With r2SCAN+SOC, we obtain for the point defect N_C (site 6 of 7) in Hf3Ta4C7 (Cm, No. 8) (substitution level 1/21) a mean density of states in a window of roughly ±0.4 eV centred on EF of 0.256 states/eV per atom.
Calculations on Sr2CaAg2Al7 (C2/m, No. 12) with GGA-PBEsol yield a mean density of states in a window of roughly ±0.4 eV centred on EF of 0.410 states/eV per atom.
Calculations on Rb2NaNiF6 (Fm-3m, No. 225) with r²SCAN (remark: doubtful: the cells may differ in a second way, such as a distortion that only some of them made, so their differences needn't come from the stated change) yield a mean density of states in a window of roughly ±0.4 eV centred on EF of 0.582 states/eV per atom and a near-EF spin polarization of -42.95 %.
Calculations on the neutral point defect Ru_Nb in TiNb2Ru6Al3 (I4/mmm, No. 139) (cell size N_atoms = 24) with HSE yield a mean density of states in a window of roughly ±0.4 eV centred on EF of 0.357 states/eV per atom.
Calculations on ThRh2B2C (I4/mmm, No. 139) with r2SCAN+rVV10 yield a mean density of states in a window of roughly ±0.4 eV centred on EF of 0.200 states/eV per atom.
Calculations on the neutral point defect V_Pd (site 3 of 4) in Mn2Pd9Al (P4/mmm, No. 123) (cell size N_atoms = 48) with N12 yield a mean density of states in a window of roughly ±0.4 eV centred on EF of 0.846 states/eV per atom, a near-EF spin polarization of 4.73 %, a net spin magnetization integrated over the cell of 34.36 μ_B and a maximum site-projected spin moment of 3.735 μ_B.
Calculations on a neutral O vacancy (site 1 of 2) in Ba6NO3F2 (C2/m) (36-atom cell) with GGA-PBEsol yield a mean density of states in a window of roughly ±0.4 eV centred on EF of 0.273 states/eV per atom.
With AM05, we obtain for the neutral point defect Si_i in Ca2Al3Si4 (P2_1, No. 4) (cell size N_atoms = 36) a mean density of states in a window of roughly ±0.4 eV centred on EF of 0.394 states/eV per atom.